DFT (PBEsol) run on tetragonal ScInAlN3 (No. 107) finished: calculated band gap = 0.73 eV
DFT (PBE) run on orthorhombic Li2AgAuPd2O4 (No. 25), 1 + 1 superlattice (remark: doubtful) finished: mean electron effective mass = 0.75 electron masses
PBE0@PBE run on monoclinic MgZnCd2O4 (No. 6), 2 + 2 superlattice finished: calculated band gap = 2.65 eV
r2SCAN+D3(BJ) run on BiSbSeTe2, two-dimensional (2D) nanosheet, two layers, turned 180°, Te over Sb finished: lattice constant a = 4.236 Å, mean distance to the nearest neighbour = 3.010 Å, height between the outermost atoms = 17.47 Å, spacing of the two layers' centres = 10.32 Å
DFT (PBE) run on tetragonal NiRuSi4 (No. 129), 2 + 2 superlattice (remark: doubtful: it includes the strain energy of another functional's geometry) finished: formation energy = -0.31 eV per atom
PET-OMAD-S (machine-learned potential) run on Ba2AgAuBi2 (P-6m2), 1 + 1 superlattice finished: volume = 32.0 Å³ per atom
DFT (PBEsol) run on orthorhombic YMnCo (No. 74) finished: lattice constant a = 5.066 Å, lattice constant b = 5.198 Å, lattice constant c = 6.920 Å, density = 7.391 g/cm³, mean distance to the nearest neighbour = 2.633 Å, mean distance from Mn to its 6 nearest neighbours = 2.516 Å
DFT (PBEsol) run on NiPdGe2 (P21/m), 1 + 1 superlattice finished: formation energy = -0.38 eV per atom